monoclinic Ga<sub>2</sub>TiF<sub>8</sub> (C2/m) was studied in r2SCAN+U (remark: elastically unstable), where its mass density equals 3.86 g/cm3.

Within r²SCAN, orthorhombic Pt<sub>2</sub>AuIn<sub>2</sub> (Immm) is found to have a d<sub>NN</sub>(Pt–Pt) of 2.72 Å, a nearest-neighbour bond length d(Pt–Au) of 2.74 Å and a nearest-neighbour bond length d(Pt–In) of 2.84 Å.

Within r2SCAN+U shifted to the HSE06 gap, rhombohedral BiCrO<sub>3</sub> (R3c) is found to have a static refractive index n(0) of 2.45, an electronic dielectric constant of 6.01, a refractive index n (λ = 589 nm) of 2.55, a long-wavelength birefringence of 0.046, a birefringence (λ = 589 nm) of 0.056 and a reciprocal dispersive power of 20.

rhombohedral Ca<sub>8</sub>LaPd<sub>6</sub> (R-3) was studied in r²SCAN, where its plasma frequency equals 2.40 eV, its r.m.s. Fermi speed equals 4.21 ×10⁵ m/s, its ρ·λ equals 37.5 ×10⁻¹⁶ Ω m², its minimum plasma frequency equals 2.34 eV, its ω<sub>p</sub>,max equals 2.52 eV and its resistivity × MFP along the best axis equals 33.2 ×10⁻¹⁶ Ω m².

Within r²SCAN, VCrRhIr (Pmmm) is found to have a C<sub>abs</sub>/V of a small sphere in water (400–700 nm) of 8.1 μm²/μm³ and a C<sub>abs</sub>/V of a small sphere in water (700–1350 nm) of 2.5 μm²/μm³.

Ni2NbAl (P63/mmc) was studied in r²SCAN, where its ε<sub>2</sub> at 3 eV excluding the intraband (Drude) term equals 23 and its ε<sub>2</sub> at 5 eV excluding the intraband (Drude) term equals 9.3.

Within r²SCAN, tetragonal MgAu<sub>2</sub>Zn<sub>4</sub> (P4<sub>2</sub>/mnm) is found to have a number of electrons in occupied 5d states per Au atom of 9.8, an Au 5d-band center vs. E<sub>F</sub> (occupied states) of -5.22 eV, a number of electrons in occupied 3d states per Zn atom of 10 and a Zn 3d-band center vs. E<sub>F</sub> (occupied states) of -7.80 eV.

Within r2SCAN shifted to the HSE06 gap, cubic Ca<sub>2</sub>NH (Fd-3m) is found to have an α<sub>dir</sub>(589 nm) of 0.00 per μm and an ideal solar cell efficiency for a 0.5 μm thick absorber with direct absorption only of 4.7 %.